MnSe<sub>8</sub>Ti<sub>4</sub> in No. 166, tin-on-titanium substitution (SnTi) (site 2 of 2), 1 of 16 replaced by DFT-PBEsol (remark: doubtful) -> density of states N(E) averaged over approximately E<sub>F</sub> ± 0.4 eV 0.496 states/eV per atom, spin polarization ratio near the Fermi energy 1.26 %, total spin magnetic moment of the cell 16.9 μB
C<sub>8</sub>Si<sub>5</sub>W<sub>3</sub> in No. 8 by DFT-HSE06 -> density of states N(E) averaged over approximately E<sub>F</sub> ± 0.4 eV 0.149 states/eV per atom
CPbY<sub>3</sub> in No. 221 by DFT-r2SCAN -> density of states N(E) averaged over approximately E<sub>F</sub> ± 0.4 eV 0.436 states/eV per atom, Voigt–Reuss–Hill shear modulus 64.12 GPa, modulus of elasticity (Hill average) 153.1 GPa, c<sub>11</sub> 179.8 GPa, c<sub>12</sub> 35.09 GPa, c<sub>44</sub> 59.15 GPa
CoMg<sub>4</sub> in No. 15, manganese-on-cobalt substitution (MnCo), 1 of 6 replaced by DFT-HSE06 -> density of states N(E) averaged over approximately E<sub>F</sub> ± 0.4 eV 0.329 states/eV per atom, spin polarization ratio near the Fermi energy -11.16 %, total spin magnetic moment of the cell 11.55 μB, largest atomic spin magnetic moment 4.065 μB
Ta4N5 in I4/m, Ca substituting for Ta, 6.25% Ca by vdW-DF-C09 -> density of states N(E) averaged over approximately E<sub>F</sub> ± 0.4 eV 0.210 states/eV per atom
MoRhTi<sub>3</sub>W in No. 139 by SG4 -> density of states N(E) averaged over approximately E<sub>F</sub> ± 0.4 eV 0.979 states/eV per atom, energy relative to the composition-weighted average of Ti<sub>3</sub>Mo<sub>2</sub>Rh and Ti<sub>3</sub>W<sub>2</sub>Rh in their P4/mmm forms 2.660 meV atom⁻¹
Ge<sub>2</sub>Hf<sub>3</sub> in No. 127, nickel-on-hafnium substitution (NiHf) (4-fold site), 1 of 18 replaced by DFT-PBEsol -> density of states N(E) averaged over approximately E<sub>F</sub> ± 0.4 eV 0.646 states/eV per atom
Co<sub>2</sub>Ni<sub>5</sub>PdPt in No. 8 by rMS-RPBEl -> density of states N(E) averaged over approximately E<sub>F</sub> ± 0.4 eV 0.979 states/eV per atom, spin polarization ratio near the Fermi energy -66.14 %, largest atomic spin magnetic moment 1.996 μB
Pb2TiNbO6 in P4/mmm by HSE12s -> density of states N(E) averaged over approximately E<sub>F</sub> ± 0.4 eV 0.229 states/eV per atom
Au<sub>3</sub>Ca<sub>3</sub>Mg<sub>2</sub> in No. 162, neutral calcium vacancy (VCa), supercell of 48 atoms by DFT-r2SCAN -> density of states N(E) averaged over approximately E<sub>F</sub> ± 0.4 eV 0.490 states/eV per atom
AlAu<sub>2</sub>Pd<sub>5</sub> in No. 139 by DFT-r2SCAN -> density of states N(E) averaged over approximately E<sub>F</sub> ± 0.4 eV 0.641 states/eV per atom
Ba<sub>2</sub>Ga<sub>3</sub>Si in No. 69, neutral gallium vacancy (VGa) (site 1 of 2), supercell of 24 atoms by DFT-HSE06 -> density of states N(E) averaged over approximately E<sub>F</sub> ± 0.4 eV 0.445 states/eV per atom
Ca<sub>6</sub>IrSr<sub>2</sub> in No. 225, lanthanum-on-calcium substitution (LaCa), 1 of 24 replaced by BEEF-vdW -> density of states N(E) averaged over approximately E<sub>F</sub> ± 0.4 eV 0.944 states/eV per atom
CoRh<sub>7</sub> in No. 225 by vdW-DF (remark: not the ground state) -> density of states N(E) averaged over approximately E<sub>F</sub> ± 0.4 eV 1.409 states/eV per atom, spin polarization ratio near the Fermi energy -1.42 %, largest atomic spin magnetic moment 1.897 μB
ordered Ga<sub>0.8</sub>Al<sub>0.2</sub>Sb in No. 22 by TM -> density of states N(E) averaged over approximately E<sub>F</sub> ± 0.4 eV 0.401 states/eV per atom
V12RuGe3 in Pmmm, neutral V vacancy (site 3 of 5), 32-atom cell by DFT-r2SCAN -> density of states N(E) averaged over approximately E<sub>F</sub> ± 0.4 eV 0.937 states/eV per atom
La2Nb2O5S2 in I4/mmm, neutral B interstitial, 33-atom cell by DFT-r2SCAN -> density of states N(E) averaged over approximately E<sub>F</sub> ± 0.4 eV 0.098 states/eV per atom
Co<sub>9</sub>Ir<sub>5</sub> in No. 156, manganese-on-cobalt substitution (MnCo) (site 2 of 9), 11.1% Mn-doped by DFT-r2SCAN -> density of states N(E) averaged over approximately E<sub>F</sub> ± 0.4 eV 0.912 states/eV per atom, spin polarization ratio near the Fermi energy -22.20 %, total spin magnetic moment of the cell 20.11 μB, largest atomic spin magnetic moment 3.109 μB
CdLa<sub>3</sub>O<sub>4</sub> in No. 221, phosphorus-on-oxygen substitution (PO) (next to 6 La), 6.25% P-doped by r²SCAN-L -> density of states N(E) averaged over approximately E<sub>F</sub> ± 0.4 eV 0.380 states/eV per atom
AgBa<sub>2</sub>In<sub>3</sub>Sn<sub>4</sub> in No. 115, neutral indium vacancy (VIn) (4-fold site), supercell of 30 atoms by HSE12s -> density of states N(E) averaged over approximately E<sub>F</sub> ± 0.4 eV 0.304 states/eV per atom
InTa<sub>3</sub> in No. 223, neutral tantalum vacancy (VTa), supercell of 32 atoms by DFT-HSE06 -> density of states N(E) averaged over approximately E<sub>F</sub> ± 0.4 eV 0.870 states/eV per atom
Mg<sub>2</sub>PdZn<sub>5</sub> in No. 139, copper-on-magnesium substitution (CuMg), 1 of 8 replaced by DFT-r2SCAN (remark: doubtful: the k-mesh, or the interpolation on it, may be too coarse) -> density of states N(E) averaged over approximately E<sub>F</sub> ± 0.4 eV 0.258 states/eV per atom
trigonal BaSi2 in P-3m1, neutral H interstitial, 27-atom cell by DFT (LDA) (remark: doubtful) -> density of states N(E) averaged over approximately E<sub>F</sub> ± 0.4 eV 0.288 states/eV per atom
La6Ir2CoAu in R3, Pt substituting for Ir (next to 1 Co and 6 La), 1 in 6 by HISS -> density of states N(E) averaged over approximately E<sub>F</sub> ± 0.4 eV 0.666 states/eV per atom